DFT results

Q: What does PBE+D3(BJ) give for MoAsF in R3m (+1.5% uniaxial strain along [1-100])?
A: The E_strained − E_unstrained is 1.823 meV atom⁻¹ and the uniaxial stress (tension positive) is 2.621 GPa.

Q: What does PBEsol give for PtNiGe2 in Pmn21 (+3% uniaxial strain along [001]) (remark: doubtful: it includes the strain energy of another functional's geometry)?
A: The E_strained − E_unstrained is 10.40 meV atom⁻¹.

Q: What does PBE+D3(BJ) give for WMoS2Se2 in P3m1 (+4.5% biaxial strain in the (0001) plane)?
A: The E_strained − E_unstrained is 54.52 meV atom⁻¹ and the average in-plane stress (tensile positive) is 9.895 GPa.

Q: What does SevenNet-l3i5 (machine-learned potential) give for orthorhombic SnGeN2 in Ima2 (+1% biaxial strain in the (001) plane)?
A: The E_strained − E_unstrained is 1.673 meV atom⁻¹ and the average in-plane stress (tensile positive) is 1.794 GPa.

Task: estimate the PET-OMat-S (machine-learned potential) result for orthorhombic NiCoGeSi in Pmm2 (-2.4% biaxial strain in the (010) plane) (remark: doubtful: it relaxed to a cell whose proportions differ from the given one's by over 8%).
Answer: E_strained − E_unstrained 7.834 meV atom⁻¹ and average in-plane stress (tensile positive) -4.478 GPa

Task: estimate the GFN1-xTB (tight binding) result for trigonal Ga2InAs3 in P3m1 (-0.8% biaxial strain in the (10-10) plane).
Answer: E_strained − E_unstrained 0.991 meV atom⁻¹ and average in-plane stress (tensile positive) -0.812 GPa

Task: estimate the PBE result for an ultrathin sheet of InSe (+1.2% biaxial strain in its plane).
Answer: E_strained − E_unstrained 1.459 meV atom⁻¹ and avg. in-plane σ2D (tension > 0) 0.736 N/m

Q: What does MACE-MPA-0 (machine-learned potential) give for monoclinic Zn5CdMg2O8 in Cm (+1% biaxial strain in the (001) plane, other dimensions held)?
A: The E_strained − E_unstrained is 1.986 meV atom⁻¹ and the average in-plane stress (tensile positive) is 2.413 GPa.

Task: estimate the MACE-MPA-0 (machine-learned potential) result for In2GaAlO6 in P-6m2 (+2% biaxial strain in the (11-20) plane).
Answer: E_strained − E_unstrained 7.377 meV atom⁻¹ and average in-plane stress (tensile positive) 5.079 GPa

Task: estimate the GFN1-xTB (tight binding) result for cubic NiSi2 in Fm-3m (+0.75% shear strain between [001] and [110]).
Answer: E_strained − E_unstrained 0.034 meV atom⁻¹ and shear stress 0.117 GPa

Q: What does CHGNet 0.3.0+D3(BJ) (machine-learned potential) give for rhombohedral BiAgS2 in R-3m (+3.6% uniaxial strain along [11-20])?
A: The E_strained − E_unstrained is 1.444 meV atom⁻¹ and the uniaxial stress (tension positive) is 0.562 GPa.

Task: estimate the MACE-MPA-0 (machine-learned potential) result for Pb4Sn3Te7 in C2/m (+3% uniaxial strain along [100], other dimensions held).
Answer: E_strained − E_unstrained 7.533 meV atom⁻¹ and uniaxial stress (tension positive) 2.228 GPa

Task: estimate the SevenNet-0 (machine-learned potential) result for tetragonal InSc2N3 in I4/mmm (-1.5% uniaxial strain along [001]).
Answer: E_strained − E_unstrained 2.196 meV atom⁻¹ and uniaxial stress (tension positive) -3.983 GPa

Task: estimate the PBEsol result for monoclinic AlGaO3 in Cm (+0.75% biaxial strain in the (001) plane).
Answer: E_strained − E_unstrained 1.239 meV atom⁻¹ and average in-plane stress (tensile positive) 2.632 GPa

Task: estimate the r2SCAN result for monoclinic Zn4Cd2PbSnTe8 in Pm (-1.2% biaxial strain in the (010) plane).
Answer: E_strained − E_unstrained 1.707 meV atom⁻¹ and average in-plane stress (tensile positive) -0.643 GPa

Q: What does PBE give for trigonal Pb6S5Se in P-3m1 (+2.4% biaxial strain in the (0001) plane, other dimensions held)?
A: The E_strained − E_unstrained is 10.82 meV atom⁻¹ and the average in-plane stress (tensile positive) is 2.539 GPa.

Task: estimate the PBE result for rhombohedral AlBiO3 (+1.8% shear strain between [0001] and [1-100]).
Answer: E_strained − E_unstrained 0.620 meV atom⁻¹ and shear stress 1.016 GPa

Q: What does PET-OMat-S (machine-learned potential) give for monoclinic Ni5Pd3Si8 in Cm (+3% uniaxial strain along [001])?
A: The E_strained − E_unstrained is 4.776 meV atom⁻¹ and the uniaxial stress (tension positive) is 3.901 GPa.

Q: What does rigid-ion Morse (force field) give for tetragonal Ti2CaBaO6 in P4/mmm (+1.5% biaxial strain in the (001) plane)?
A: The E_strained − E_unstrained is 4.222 meV atom⁻¹ and the average in-plane stress (tensile positive) is 3.603 GPa.

Task: estimate the PET-MAD-S 1.6+D3(BJ) (machine-learned potential) result for InAl2N3 in P3m1 (-3% uniaxial strain along [1-100]).
Answer: E_strained − E_unstrained 8.541 meV atom⁻¹ and uniaxial stress (tension positive) -7.479 GPa

Task: estimate the PET-OMAD-S (machine-learned potential) result for zinc blende CdTe (+1% uniaxial strain along [001]).
Answer: E_strained − E_unstrained 0.289 meV atom⁻¹ and uniaxial stress (tension positive) 0.260 GPa

Q: What does Tersoff (force field) give for zinc blende GaAs in F-43m (+2.25% shear strain between [110] and [001])?
A: The E_strained − E_unstrained is 1.398 meV atom⁻¹ and the shear stress is 0.882 GPa.

Task: estimate the PBE result for TaAl in P4/mmm (+2% uniaxial strain along [001]).
Answer: E_strained − E_unstrained 3.701 meV atom⁻¹ and uniaxial stress (tension positive) 3.706 GPa

Q: What does PBEsol give for Ge3Si5 in Amm2 (+3% biaxial strain in the (001) plane)?
A: The E_strained − E_unstrained is 16.84 meV atom⁻¹ and the average in-plane stress (tensile positive) is 4.074 GPa.